| Formula | Case | Functional | Remark | Result |
|---|---|---|---|---|
| a-Al₂O₃ (7.2 OH/nm²) | reaction O-H* + HfCp(OMe)3 → O-Hf(C5H5)(OMe)2* + MeOH (HfCp(OMe)3 = (cyclopentadienyl)trimethoxohafnium), supercell area of 1.11 nm² | rev-vdW-DF2//r2SCAN+rVV10 | not checked against measurements; one patch of a glass that a learned potential made; the slab has a lower form | adsorbed-product state energy with respect to the isolated reactants -1.64 eV; reaction energy between isolated reactants and isolated products -1.23 eV; by-product desorption energy 0.41 eV |
| dissociation of MoOI₄* into MoOI₃* and I* on Si-terminated hexagonal MoSi₂(101̄1) | - | RPBE//rev-vdW-DF2 | this method puts whole depositions too far uphill; the surface itself rearranges | ΔEr (each adsorbed species calculated separately) -0.87 eV |
| dissociation of adsorbed Ir(CH₂CHCH₂)₃ into adsorbed Ir(CH₂CHCH₂)₂(CH₂CCH₂) and H on Ir(111) | - | r2SCAN+rVV10//rev-vdW-DF2 | this method puts whole depositions too far uphill | ΔEr (each adsorbed species calculated separately) -3.25 eV |
| the reaction CH3CH2C* → CH3CHC* + H* on N-terminated ε-TaN(10-11) | - | optB88-vdW//rev-vdW-DF2 | not checked against measurements | ΔEr (each adsorbed species calculated separately) -0.43 eV |
| carbon-depositing step CHC* → CH* + C* on the (111) face of rhodium | - | rev-vdW-DF2 | not checked against measurements | ΔEr (each adsorbed species calculated separately) -0.45 eV |
| the reaction MoOCl4* + B* → MoOCl3* + BCl* on Mo(321) | - | RPBE//rev-vdW-DF2 | this method puts whole depositions too far uphill | ΔEr (each adsorbed species calculated separately) -0.94 eV |
| bare W(110) surface | reaction [C4H3N]H* + MoCl5 → [C4H3N]MoCl4* + HCl at a full inhibitor layer of pyrrole (bound by pyrrole → C4H4N* + ½ H2; 4.7 per nm²), supercell area of 1.48 nm² | r2SCAN+rVV10 | not checked against measurements | adsorbed-product state energy with respect to the isolated reactants -1.50 eV |
| dissociation of adsorbed CH₂CHCHCHCHCHCC into adsorbed CHCHCHCHCHCHCC and H on Cu(111) | - | rev-vdW-DF2 | not checked against measurements | ΔEr (each adsorbed species calculated separately) 0.61 eV |
| bare Ru(0001) surface | reaction AlMe2(OiPr) → AlMe(OiPr)* + Me* (AlMe2(OiPr) = isopropoxodimethylaluminium) at a full inhibitor layer of (dimethylamino)trimethylsilane (bound by SiMe3(NMe2) → SiC5H14N* + ½ H2; 1.9 per nm²), less one molecule per cell,, supercell area of 1.57 nm² | optB88-vdW//r2SCAN+rVV10 | not checked against measurements | adsorbed-product state energy with respect to the isolated reactants -2.49 eV |
| methyl-terminated amorphous SiO₂ with residual OH (2.8 Si-CH₃ and 1.4 OH per nm²), a model of SiOCH | reaction PH3 → PH2* + H* (with the H going to the surface's O, opening one of the surface's Si-O bonds), supercell area of 1.45 nm² | optB88-vdW//r2SCAN+rVV10 | not checked against measurements; one patch of a glass that a learned potential made; the slab may have a lower form | adsorbed-product state energy with respect to the isolated reactants 1.37 eV |
| acetylacetonate release AlH(acac)* → AlH* + acac* on nickel (111) | acac: acetylacetonate | RPBE//rev-vdW-DF2 | this method puts whole depositions too far uphill | ΔEr (each adsorbed species calculated separately) 2.34 eV |
| SiBr₃CH₃* → SiBr₂CH₃* + Br* on the Si-terminated Mo₃Si(110) surface | - | RPBE//rev-vdW-DF2 | not checked against measurements; an adsorbed state has a lower form, perhaps behind a barrier | ΔEr (each adsorbed species calculated separately) -0.98 eV |